DFT results

Compound; Space group; Method; Result
Y₃Zr₃TaN₈; R3̄m, No. 166; r²SCAN; ρλ along the worst axis 20.4 ×10⁻¹⁶ Ω m²
ordered K₂AuSb₀.₅P₀.₅; Amm2, No. 38; r2SCAN+rVV10 shifted to the HSE06 gap; "RI at 589 nm (along a) 3.57; RI at 589 nm (along b) 2.62; RI at 589 nm (along c) 3.63"
HgAlF₅; Immm, No. 71; r²SCAN; "mean Bader charge on mercury atoms 1.43 e; mean Bader charge on aluminum atoms 2.65 e; mean Bader charge on fluorine atoms -0.82 e"
Ca₄ZrPd₅; P4/mmm, No. 123; r²SCAN; compression modulus 70 GPa
Au₂SbTe; R3̄m, No. 166; r²SCAN; "interband ε_2 at 0.5 eV 91; interband ε_2 at 0.75 eV 47; interband ε_2 at 1 eV 38; interband ε_2 at 1.25 eV 22; interband ε_2 at 1.5 eV 19; interband ε_2 at 2 eV 15"
Zr₅RhZn₄; P4/mmm, No. 123; r²SCAN; ρλ along the worst axis 41.3 ×10⁻¹⁶ Ω m²
K₂TiF₈; C2/m, No. 12; r²SCAN; "per-atom electron population of the occupied K(3p) states 6.0; occupied K 3p band center relative to the valence band maximum -9.14 eV; per-atom electron population of the occupied Ti(3d) states 1.8; occupied Ti 3d band center relative to the valence band maximum -2.31 eV; per-atom electron population of the occupied F(2p) states 5.4; occupied F 2p band center relative to the valence band maximum -1.43 eV"
Y₈PTe₃Se₃; R3̄m, No. 166; r2SCAN+rVV10; "average QTAIM atomic volume of Y 19.4 Å^3; average QTAIM atomic volume of P 31.0 Å^3; average QTAIM atomic volume of Te 41.3 Å^3; average QTAIM atomic volume of Se 33.1 Å^3"
Gd₂O₂(CN₂) (gadolinium oxycarbodiimide); P3̄m1, No. 164; r²SCAN; compression modulus 124 GPa
Na₂Pb₃NpS₆; C2/m, No. 12; r2SCAN+rVV10; Np-site μ_spin magnitude (incl. SOC) 2.80 Bohr magnetons
C12H14Cl2N2O2; C2/c; r2SCAN+rVV10; energy offset between the first and second valence bands 0.14 eV
Ca₄Pd₂Au₅; P2/m, No. 10; r²SCAN; calculated energy gap 0.00 eV